Q: What does LDA give for the PdNi₂B(010) surface [Cmcm] (8.3 Å thick film)?
A: The theoretical band gap is 0.00 eV.

Task: estimate the r2SCAN result for a (110)-oriented film of MnPd₄Cu₄ (ca. 11 Å thick, in the ordered crystal's own setting, outermost Cu sites occupied by Au).
Answer: net spin moment 0.51 μ_B/atom

Q: What does PET-OMat-S (machine-learned potential) give for a carbon-for-lead substitution in alpha-lead dioxide [Pbcn] (1 out of 8)?
A: The energy of substitution is 2.27 eV.

Task: estimate the SevenNet-l3i5 (machine-learned potential) result for MnCo₄Ru [Amm2].
Answer: formation energy 0.08 eV atom⁻¹

Q: What does N12 give for the (101) surface of Rh2PdSi2 [P4/mbm] (10.3 Å film)?
A: The density of electronic states g(E) within roughly 0.2 eV on either side of the Fermi level is 0.468 states/eV per atom.

Q: What does PBEsol give for Ti₆C₃O₂ [C2/m]?
A: The V/N is 10.5 A^3/atom.

Task: estimate the r2SCAN result for a neutral ruthenium-site vacancy (14-fold site) in Hf₃TaRu₄ [P4/mmm] (32-atom simulation cell).
Answer: mean outward NN displacement Δr around the defect -0.032 Å and maximum host-atom displacement 0.059 Å

Task: estimate the r2SCAN result for the (100) surface of Cu5Sn [Cmmm] (5.7 Å film).
Answer: mean nearest-neighbour distance 2.514 Å, slab thickness between the outermost nuclei 4.534 Å and smallest interatomic separation 2.420 Å